Calculated properties

DFT (PBE) predicts that delta-AuSn [#194] has a density of electronic states g(E) within roughly 0.2 eV on either side of the Fermi level of 0.317 states/eV per atom and a mean Fermi speed of 11.41 10⁵ m/s.
DFT (PBE) predicts that alpha-GeTe [R3m] has a lowest zone-center optical phonon frequency (negative if imaginary) of 91.45 cm^-1.
PW91 gives Sb4SeTe5 [C2/m] a calculated band gap Eg of 0.00 eV.
r2SCAN meta-GGA predicts that GaAl7As8 [P-4m2] has an a of 8.033 Å, a c of 5.671 Å, a crystal density of 3.893 g/cc, a mean nearest-neighbour (NN) spacing of 2.457 Å, a distance from aluminum to the closest atom in its first coordination shell of 2.456 Å and a maximum distance from Al to its first-shell neighbors of 2.459 Å.